Computed values

[r²SCAN+rVV10] orthorhombic Pb2 Pt3 Se2 in Cmcm, No. 63: ΔEf = -0.40 eV per atom
[r²SCAN+rVV10] trigonal Se in P3121: ΔEf = 0.00 eV per atom [experiment: Se (amorphous, vitreous): formation enthalpy = 5 kJ/mol, or 0.052 eV/atom (298 K)]
[r²SCAN] Mn3Co3Ga2 in R3m: ΔEf = -0.25 eV per atom
[r²SCANh] hexagonal Mg2 O8 Pt3 in P6_3mc, No. 186: ΔEf = -1.34 eV per atom